Task: estimate the r2SCAN result for Sr₂Ir₂Ga₂B (C2/m).
Answer: resistivity times mean free path along worst axis 38.1 ×10⁻¹⁶ Ω m²